Compound & Symmetry & Case & Functional & Remark & Result \\
\hline
CrMoCN (11-20) surface & P3m1, trigonal & film thickness 5.6 Å & HSE06 & doubtful: it includes the strain energy of another functional's geometry & surface energy σ 3.04 J/m^2 \\
Mg4In3 (0001) surface & P6_3/m, hexagonal & film thickness 5.3 Å & PBEsol & - & electronic DOS in a window of about ±0.2 eV centered on the Fermi energy 0.511 states/eV per atom \\
Sr3Ca5Ni2S12 & R32 & - & PET-OMat-S (machine-learned potential) & - & speed of sound (shear waves, polycrystal) 2.729 km/s; Debye temperature from elastic wave velocities 322.2 K \\
In3Se4 & R-3m, rhombohedral & - & optB86b-vdW & - & electronic DOS in a window of about ±0.4 eV centered on the Fermi energy 0.184 states/eV per atom \\
Ruddlesden-Popper Ba2ZrO4 & I4/mmm, tetragonal & Na_Ba, substitution level 1/10 & PBEsol & - & unit-cell parameter a 4.176 Å; lattice parameter c 13.20 Å; mean dopant–neighbour distance over the 9 closest atoms 2.945 Å; relative change in mean atomic volume -0.777 % \\
Ba4SrAu (110) surface & P2_1/m, monoclinic & film thickness 10.6 Å & r²SCAN & - & WF 2.40 eV \\
ZrAsS & Immm & - & PBEsol & - & calculated electronic band gap 0.00 eV \\
ZrSe2Br2 & C2/m, monoclinic & Nb_Zr, substitution level 1/10 & HSE06+D3 & - & calculated width of the largest electronic gap close to EF 1.745 eV; calculated energy separation between the highest filled and lowest empty states 1.745 eV; net spin magnetic moment per cell 1 Bohr magnetons; maximum site-projected spin moment 0.692 Bohr magnetons \\
Ag5Cu2 (11-20) surface & R-3m, rhombohedral & film thickness 5.6 Å & r²SCAN & - & surface energy σ 1.14 J/m^2 \\
Y2FeZnC & P4/mmm, tetragonal & Ni_Fe, substitution level 1/6 & r²SCAN & - & electronic DOS in a window of about ±0.4 eV centered on the Fermi energy 0.453 states/eV per atom \\
Pd2AgS3 & P-3m1, trigonal & - & rev-vdW-DF2 & - & calculated energy separation between the highest filled and lowest empty states 0.022 eV \\
La6Sn3O2 (101) surface & I4/mmm, tetragonal & film thickness 4.8 Å & r²SCAN & - & WF 2.35 eV \\
ordered K0.2Na0.8I & Immm, orthorhombic & neutral V_I (site 2 of 3), calculated in a cell of 30 atoms & PBEsol & - & calculated width of the largest electronic gap close to EF 2.776 eV; calculated energy separation between the highest filled and lowest empty states 0.025 eV \\
Ta3Mo (101) surface & P4/nmm, tetragonal & film thickness 9.4 Å & r2SCAN+SOC & - & electronic DOS in a window of about ±0.2 eV centered on the Fermi energy 0.906 states/eV per atom \\
BaSrMg12Zn8 & P-6m2 & - & LDA & doubtful: it includes the strain energy of another functional's geometry & formation energy per atom -0.14 eV/atom \\
CaIr2SiGe (100) surface & I4mm, tetragonal & film thickness 4.1 Å & r²SCAN & - & surface energy σ 1.78 J/m^2 \\